DFT results

solid Re(C9H18N)O3 (C9H18N has SMILES CC1(C)CCCC(C)(C)[N-]1), molecular solid, space group: Pnma, formula units per primitive cell: 4; rev-vdW-DF2 (remark: this method missed its lab check on differences between like compounds); ZPE correction to the sublimation energy -2.0 kJ mol⁻¹